[LAK on r2SCAN geometries] a-GaZnO (Ga:Zn = 5:1), O atom (bonded to 2 Ga and 1 Zn; 3.11 Å from the defect) at interstitial H (charge +1; as a hydroxyl; nearest metals Ga at 2.3 Å, Ga at 2.4 Å, Ga at 2.7 Å, Ga at 2.9 Å and Ga at 3.1 Å) (remark: such values missed their lab check; a learned potential made the glass): quadrupole coupling C_Q of ¹⁷O = 5.49 MHz
[HSE06 on r2SCAN geometries] amorphous In-Ga-Zn oxide (In:Ga:Zn = 3:2:1), O atom (bonded to 1 In, 1 Ga and 1 Zn at 1.82 to 2.07 Å), defect-free, quenched sample 7 (remark: such values missed their lab check; a learned potential made the glass): quadrupole coupling C_Q of ¹⁷O = 6.34 MHz
[r²SCAN] a-InGaO (In:Ga = 1:5), O atom (bonded to 2 In and 1 Ga at 1.81 to 2.17 Å), pristine structure from quench run 4 (remark: such values missed their lab check; a learned potential made the glass): quadrupole coupling C_Q of ¹⁷O = 4.97 MHz, field-gradient asymmetry η = 0.52
[LAK on r2SCAN geometries] a-InGaO (In:Ga = 1:1), O atom (bonded to 1 In and 2 Ga; 2.30 Å from the defect) at an O vacancy holding one H (charge -1; as H on metal; the missing O was bonded to 2 In and 2 Ga; nearest metals Ga at 1.9 Å, In at 2.1 Å, In at 2.2 Å, Ga at 2.3 Å and Ga at 3.6 Å) (remark: such values missed their lab check; a learned potential made the glass; metals trap two of the electrons, and in HSE06 such forms are almost never as stable as charge +1): quadrupole coupling C_Q of ¹⁷O = 4.80 MHz
[r²SCAN] a-GaZnO (Ga:Zn = 2:1), O atom (bonded to 3 Ga and 1 Zn; 3.41 Å from the defect) at an O vacancy holding one H (charge +1; as H on metal; the missing O was bonded to 2 Ga and 2 Zn; nearest metals Ga at 1.7 Å, Ga at 2.2 Å, Zn at 2.5 Å, Zn at 2.5 Å and Zn at 2.9 Å) (remark: such values missed their lab check; a learned potential made the glass): quadrupole coupling C_Q of ¹⁷O = -1.58 MHz, field-gradient asymmetry η = 0.75
[r²SCAN] a-InGaO (In:Ga = 1:2), O atom (bonded to 3 In; 3.09 Å from the defect) at interstitial H (charge +1; as a hydroxyl; nearest metals Ga at 2.3 Å, Ga at 2.4 Å, In at 2.5 Å, Ga at 3.0 Å and In at 3.0 Å) (remark: such values missed their lab check; a learned potential made the glass): quadrupole coupling C_Q of ¹⁷O = 5.04 MHz, field-gradient asymmetry η = 0.17
[LAK on r2SCAN geometries] In-Ga-Zn oxide (amorphous, 1:4:1 metal atomic ratio), O atom (bonded to 2 Ga and 2 Zn; 3.05 Å from the defect) at an O vacancy (charge 0; the missing O was bonded to 1 In, 1 Ga and 2 Zn; nearest metals Zn at 1.7 Å, In at 1.7 Å, Zn at 1.8 Å, Ga at 2.4 Å and Ga at 3.6 Å) (remark: such values missed their lab check; a learned potential made the glass): quadrupole coupling C_Q of ¹⁷O = 4.84 MHz
[r²SCAN] In-Ga-Zn oxide (amorphous, 1:1:4 metal atomic ratio), O atom (bonded to 1 In, 2 Ga and 1 Zn; 3.87 Å from the defect) at interstitial H (charge -1; as a hydroxyl; nearest metals Zn at 2.4 Å, Ga at 2.6 Å, Zn at 2.6 Å, Ga at 2.7 Å and Zn at 2.8 Å) (remark: such values missed their lab check; a learned potential made the glass; the structure isn't a minimum in HSE06; it may ionize in a larger cell; metals trap two of the electrons, and in HSE06 such forms are almost never as stable as charge +1; includes a lasting rearrangement of the glass): quadrupole coupling C_Q of ¹⁷O = -0.96 MHz, field-gradient asymmetry η = 0.56